Within DFT (r2SCAN), the (100) surface of ScHf2TaO8 (Immm) is found to have a surface energy σ of 1.06 J m⁻².

The (02-21) surface of RuSi7 (R-3) was studied in DFT (r2SCAN), where its WF equals 4.53 eV.